Computed values

cubic La2O3 (Ia-3), W interstitial
functional: DD-RSH-CAM
W–O nearest-neighbour bond length for charge +6: 1.90 Å
W–O nearest-neighbour bond length for charge +5: 1.89 Å
W–O nearest-neighbour bond length for charge +4: 2.02 Å
W–O nearest-neighbour bond length for charge +3: 2.13 Å
W–O nearest-neighbour bond length for charge +2: 2.16 Å
W–O nearest-neighbour bond length for charge +1: 2.27 Å